Calculated properties

1. Ni3PdZn4 (I4/mmm, tetragonal): DFT (PBEsol) ρ_el-ph (T = 300 K, lowest-resistivity direction) 2.72 uOhm cm, maximum-to-minimum directional resistivity ratio 2.01, electron-phonon resistivity at 77 K in the Ziman approximation 0.68 uOhm cm, temperature coefficient of the phonon-limited resistivity at 300 K 0.358 % per K, Drude relaxation time at 300 K 29.7 fs, plasma frequency (PBEsol) 6.34 eV
2. Ca7Ge4Cl28 (P-1, triclinic): HSE06 hybrid DFT calculated energy gap 4.98 eV
3. C17H50Br (P1, triclinic): r2SCAN+rVV10 formation enthalpy -0.19 eV atom⁻¹
4. RbSc2TaO6 (R-3, rhombohedral), gap: HSE06, wavelength: 589, thickness: 500: r2SCAN with independent particles and HSE06's gap, where absorption reaches 1 per μm (remark: by direct transitions alone, 0.18 eV above the indirect gap) photon energy at which the absorption coefficient reaches 1 μm⁻¹ 6.17 eV
5. W4Ni4BeB3 (Pm, monoclinic): r2SCAN, with independent particles thin-film extinction coefficient (k) at λ = 365 nm 2.96, film n at 365 nm 3.04
6. β-Ga2O3 (C2/m): PBEsol, quasi-harmonic to first order direction-averaged linear CTE at 300 K from PBEsol 5.5 ppm/K, average linear thermal expansion coefficient from 300 to 1000 K calculated with PBEsol 7.0 ppm/K, PBEsol Grüneisen parameter γ at 300 K 0.92, α_V B_T (300 K, PBEsol) 2.69 MPa/K; vs expt.: linear thermal expansion coefficient 7 10⁻⁶/K
7. RbTl2LaS3 (P21/m, monoclinic): r2SCAN+rVV10 calculated energy gap 1.98 eV
8. Li4Mg2AlSi (P-4m2): r2SCAN meta-GGA net magnetic moment μ 0.00 μB/atom
9. InSn4Sb5 (R3m): r2SCAN+rVV10 bulk modulus B_0 44 GPa
10. GaN5 (Cm, monoclinic): HSE06 hybrid DFT calculated direct band gap 4.91 eV, calculated band gap with SOC 4.63 eV, volumetric mass density 2.28 g/cm^3, energy relative to competing phases 780 meV atom⁻¹
11. HfTeSe (P2/m, monoclinic): r2SCAN meta-GGA formation enthalpy -1.28 eV atom⁻¹
12. Be6SiO8 (Pmn21, orthorhombic): r2SCAN meta-GGA net magnetic moment μ 0.00 μB/atom
13. WRu3 (P-6m2, hexagonal): r2SCAN meta-GGA bulk modulus B_0 327 GPa
14. Ac5Pb3Ge(11-22) (P63/mcm, hexagonal): r2SCAN meta-GGA work function 3.15 eV
15. Li5Al3B2Te10 (P1): B3LYP formation enthalpy -0.68 eV atom⁻¹
16. ScCuGe (F-43m, cubic): Meep, on r2SCAN polarization extinction ratio (PER) of the wire grid at 365 nm 35.6 dB, WGP transmission T (λ = 365 nm) 64 %
17. Y2Th2N3 (R-3m, rhombohedral): r2SCAN meta-GGA bulk modulus B_0 115 GPa
18. BaGaBi (P3m1): r2SCAN meta-GGA G-modulus 19 GPa, E-modulus 48 GPa
19. Be2SnP2Se (I-4m2, tetragonal): DD-r2SCANH with spin-orbit coupling lowest direct band-to-band transition energy minus band gap in DD-r2SCANH 0.09 eV
20. LiMgGa10O16 (C2221): DFT (PBEsol) bulk modulus B_0 181 GPa
21. CaAl2O4 (P21/m): r2SCAN meta-GGA net magnetic moment μ 0.00 μB/atom
22. Ir2Al3 (I4/mmm, tetragonal): r2SCAN, from the Fermi surface mean plasma frequency 3.23 eV
23. ZrTaTe6 (Pm, monoclinic): r2SCAN+D4 G-modulus 22 GPa, E-modulus 55 GPa
24. Cu3HgZn2GaSiTe8 (P2, monoclinic): r2SCAN meta-GGA κ_ph ∥ c (300 K, BTE, r2SCAN) 2.78 W/m-K